We ran RPBE ΔSCF on r2SCAN+rVV10 geometries on a C atom (bonded to H and 2 C, and to Ru of the surface) of intact adsorbed 2,2,6,6-tetramethyl-3,5-heptanedione (enol) on Ru(0001) (clean surface) (at a coverage of 0.63/nm²) (remark: not checked against measurements) and found that its core-level C 1s binding-energy shift (relative to C bonded to H and 2 C in gaseous Hthd, after adding the adsorbate-free surface's work function) is -0.53 eV.
We ran HSE06 ΔSCF on r2SCAN+rVV10 geometries on a C atom (in CH2O2; bonded to H and 2 O, and to Si of the surface) of reacted HCOOH (inserted into a surface Si-Si bond) on Si(100)-(2×1) with every dimer capped by one NH2 and one H, the NH2 groups aligned on one side of the row (at a coverage of 0.85/nm²) (remark: not checked against measurements; other products may be lower) and found that its C 1s XPS chemical shift with respect to C bound to H and 2 O in gas-phase HCOOH is -4.50 eV.
When a C atom (bonded to 3 H and C; one of 2 alike) of intact adsorbed iPrOH on clean (001) face of TiSi2 in the C54 structure (at a coverage of 0.64/nm²) is calculated with PBEsol ΔSCF on r2SCAN+rVV10 geometries (remark: not checked against measurements; the thin slab distorts; the surface is metastable, as it has a lower form; the hole is probably overscreened in this small cell), the core-level C 1s binding-energy shift (relative to C bonded to 3 H and C in gaseous iPrOH, a mean over 2 such atoms, after adding the adsorbate-free surface's work function) is -0.77 eV.
We ran HSE06 ΔSCF on r2SCAN+rVV10 geometries on a C atom (bonded to 3 H and C; one of 2 alike) of intact adsorbed AlMe2(OiPr) on β-Si3N4(0001) with 6.0 F and 6.0 NH per nm² (at a coverage of 0.67/nm²) (remark: not checked against measurements; at best metastable, as a reacted form is lower) and found that its carbon 1s core-electron binding energy shift (ΔCEBE) relative to C bonded to 3 H and one C in gaseous (CH3)2AlOCH(CH3)2 is -0.78 eV.
When a C atom (in C5HF6O2; bonded to 3 F and C; one of 2 alike) of reacted hexafluoroacetylacetone (enol) (split into C5HF6O2 (on Ga) and H (on O)) on amorphous InGaZnO4 with 6.9 OH per nm² (coverage 0.86 per nm²) is calculated with PBEsol ΔSCF on r2SCAN+rVV10 geometries (remark: not checked against measurements; one small patch, and a learned potential made the glass; the surface is metastable, as it has a lower form; other products may be lower; less sure, as electrons probably drifted into a level that the hole pulls down), the core-level C 1s binding-energy shift relative to C bonded to 3 F and C in gaseous Hhfac, a mean over 2 such atoms is -1.46 eV.
We ran RPBE ΔSCF on r2SCAN+rVV10 geometries on a C atom (bonded to 3 H and N; one of 4 alike) of intact adsorbed SiH2(NMe2)2 on Mo(110) (clean surface) (at a coverage of 0.89/nm²) (remark: not checked against measurements) and found that its core-level C 1s binding-energy shift (relative to C bonded to 3 H and N in gaseous SiH2(NMe2)2, after adding the adsorbate-free surface's work function) is -0.92 eV.
We ran PBEsol ΔSCF on r2SCAN+rVV10 geometries on a C atom (in C8H24N4Ta; bonded to 3 H and N; one of 8 alike) of the adsorbed product of the step O-H* + Ta(NMe2)5 → O-Ta(NMe2)4* + HNMe2 on amorphous HfO2 with 6.7 OH groups/nm² (at a coverage of 0.84/nm²) (remark: not checked against measurements; one small patch, and a learned potential made the glass; the product may have lower forms) and found that its C 1s core-level shift vs. C bonded to 3 H and N in gas-phase Ta(NMe2)5 is -0.29 eV.
We ran r2SCAN ΔSCF on r2SCAN+rVV10 geometries on a C atom (bonded to 3 H, and to 3 Rh of the surface) of intact adsorbed CH3 on Rh(111) (clean surface) (at a coverage of 1.01/nm²) (remark: not checked against measurements) and found that its work-function-corrected C 1s binding energy shift vs. C with 4 bonded H neighbours in CH4 vapour (Φ of the adsorbate-free surface added) is -1.69 eV, its carbon 1s chemical shift (initial-state part, relative to carbon bonded to 4 H in CH4 vapour, after adding the work function of the surface without adsorbates) is 2.59 eV and its final-state (FS) term of the C 1s CLS (ref. C bound to 4 H in CH4 gas, adsorbate-free surface WF added) is -4.28 eV.
We ran RPBE ΔSCF on r2SCAN+rVV10 geometries on a C atom (in C2H5; bonded to 2 H and C, and to Pt of the surface; one of 2 alike) of the adsorbed product of the step ZnEt* → Zn* + Et* (earlier: ZnEt2 dissociates at its bond to Et) on Pt(111) (clean surface) (at a coverage of 0.94/nm²) (remark: not checked against measurements; the program warned about the relaxation's electronic state; the product may have lower forms) and found that its ΔBE (C 1s, adsorbate-free surface WF added) vs. C bonded to 3 H and C in DEZn gas is -1.50 eV.
When a C atom (in C2H6Ga; bonded to 3 H and Ga; one of 2 alike) of reacted GaMe3 (split into C2H6ClGa (with Cl from the slab, with no bond to the surface) and CH3 (on Si)) on α-cristobalite SiO2(101) with 4.9 Cl per nm² (coverage 0.61 per nm²) is calculated with PBEsol ΔSCF on r2SCAN+rVV10 geometries (remark: not checked against measurements; other products may be lower), the C 1s CLS (ref.: C bonded to 3 H and Ga in GaMe3 gas) is -0.11 eV.
We ran PBEsol ΔSCF on r2SCAN+rVV10 geometries on a C atom (bonded to 2 H, N and C; one of 6 alike) of intact adsorbed Ta(NtBu)(NEt2)3 on Ir(111) (clean surface) (at a coverage of 0.63/nm²) (remark: not checked against measurements) and found that its core-level C 1s binding-energy shift (relative to C bonded to 2 H, N and C in gaseous Ta(NtBu)(NEt2)3, a mean over 6 such atoms, after adding the adsorbate-free surface's work function) is -0.33 eV.
We ran HSE06 ΔSCF on r2SCAN+rVV10 geometries on a C atom (in C2H5; bonded to 3 H and C; 2.4 Å above the adsorbate-free surface's top heavy atom) of reacted AlEt3 (split into C2H5Al (on Ga and N) and 2 × C2H5 (on Ga)) on bare (10-10) face of GaN (at a coverage of 1.01/nm²) (remark: not checked against measurements; other products may be lower) and found that its E_B(C 1s) − E_B(C 1s of C bonded to 3 H and C in gaseous AlEt3) is -0.90 eV.
When a C atom (in C2H6GaO; bonded to 2 H, C and Ga) of the adsorbed product of the step O-GaEt2* + H2O → O-GaEt(OH)* + C2H6 (earlier: GaEt3 binds at O-H and loses Et as C2H6) on hydroxylated (111) surface of bixbyite-type In2O3 with a bridging OH coverage of 3.4 nm⁻² (at a coverage of 0.56/nm²) is calculated with HSE06 ΔSCF on r2SCAN+rVV10 geometries (remark: not checked against measurements; the product may have lower forms), the carbon 1s core-level binding energy shift relative to C with 2 H, C and Ga neighbours in gaseous triethylgallium is -1.07 eV.
When a C atom (bonded to O and 2 C; one of 2 alike) of intact adsorbed acetylacetone (enol) on hydroxylated α-Al2O3(1-102), with 4.1 terminal OH and 4.1 bridging OH per nm² (coverage 0.82 per nm²) is calculated with r2SCAN ΔSCF on r2SCAN+rVV10 geometries (remark: not checked against measurements; at best metastable, as a reacted form is lower; less sure, as electrons probably drifted into a level that the hole pulls down), the carbon 1s core-level binding-energy shift relative to C bonded to O and 2 C in gaseous Hacac, C-O 1.25 Å, C-C 1.43 to 1.50 Å is -0.35 eV and the final-state (screening) part of the C 1s shift (relative to C bonded to O and 2 C in gaseous Hacac, C-O 1.25 Å, C-C 1.43 to 1.50 Å) is -1.19 eV.
When a defect pair of S on a lattice site and S on a lattice site in diamond (C) (charge 0, atom: C with 4 C at 1.54 to 1.59 Å, 2.5 Å from the defect) is calculated with r2SCAN ΔSCF (remark: such values missed their lab check; one k-point can split like atoms by about 0.3 eV), the ΔE_B(C 1s) relative to the perfect crystal is 0.11 eV, the C 1s initial-state CLS vs. defect-free bulk is 0.24 eV and the final-state contribution to the C 1s core-level shift relative to the perfect crystal is -0.13 eV.
When a C atom (bonded to 3 Si at 1.79 to 1.81 Å; 2.8 Å from the defect's centre; 0.8 Å into the 4H-SiC from the interface) at C on Si's site (charge -1; spin moment 1 μB; 2.3 Å into the 4H-SiC from the interface) in a stack of 4H-SiC(1-100)/SiO2 interface structure is calculated with HSE06 ΔSCF (remark: atoms' shifts narrowly missed their lab check; one small model of the interface; the mean of any spin-split line), the change in the same atom's C 1s binding energy on introducing the defect is -2.47 eV.